First-principles data

PET-OMat-S (machine-learned potential) gives Ti₃Ta₂AlC₂ (space group P3m1) (remark: without LO-TO splitting) a highest-frequency Γ mode without LO–TO splitting of 645 cm⁻¹.
MACE-MPA-0 (machine-learned potential) gives Re₄Fe₂PdNi₃ (space group P4mm) (remark: without LO-TO splitting) a highest-frequency Γ mode without LO–TO splitting of 228 cm⁻¹.
MACE-MPA-0 (machine-learned potential) predicts that SrGeSb₂O₈ (space group C2/m) (remark: without LO-TO splitting) has a highest-frequency Γ mode without LO–TO splitting of 776 cm⁻¹.
MACE-MPA-0 (machine-learned potential) predicts that Mn₄Fe₃Ni (space group I4/mmm) (remark: without LO-TO splitting) has a highest-frequency Γ mode without LO–TO splitting of 251 cm⁻¹.